Simulation summary

DFT (r2SCAN) run on MgZn₂WO₆ [R3], neutral interstitial H (Hᵢ), 40-atom cell finished: calculated energy gap between occupied and unoccupied states = 0.089 eV
r2SCAN+D3(BJ) run on HfSe₃ (hafnium triselenide) [P2₁/m], Cu at the Se position (CuSe) (site 1 of 3), 1 in 24 finished: calculated energy gap between occupied and unoccupied states = 0.000 eV
optB88-vdW run on In3Ga2Al3As8 [P222], neutral As-on-Al antisite (site 2 of 2), 32-atom cell finished: calculated energy gap between occupied and unoccupied states = 0.000 eV
rVV10 run on GeSb₄STe₆ [P3̄m1], Pb at the Sb position (PbSb) (next to 6 Te), 1 in 12 finished: calculated energy gap between occupied and unoccupied states = 0.000 eV